Simulation summary

r2SCAN run on CoIrTa (space group Pmma), superlattice, 2/2 stacking finished: mean interatomic distance between cobalt and its 12 nearest neighbouring atoms = 2.659 Å
PBEsol run on Co2FeMn2Ni2Pt (space group Amm2), superlattice, 1/1 stacking finished: mean interatomic distance between cobalt and its 12 nearest neighbouring atoms = 2.525 Å